{"formula": "cassiterite (O₂Sn)", "case": "(V_O + V_Sn) complex, charge -1, spin 1/2, about C1 symmetry, nucleus: Sn with 6 O at 2.02 to 2.08 Å, 2.07 Å from the atom with the most spin", "xc": "PBEsol on HSE06 geometries", "remark": "the isotropic part lacks core polarization", "isotropic ¹¹⁹Sn hyperfine coupling a [MHz]": 244, "axial ¹¹⁹Sn hyperfine coupling b (A∥ = a + 2b) [MHz]": 4.12}